Simulation summary

Within DFT-HSE06, a random alloy of SnSe0.25Te0.75 (Pnma) is found to have a theoretical bandgap bowing coefficient b of 0.07 eV.

A disordered solid solution of (In₀.₈₉₆La₀.₁₀₄)₂O₃ (Ia3̄) was studied in DFT-HSE06, where its theoretical bandgap bowing coefficient b equals 1.09 eV.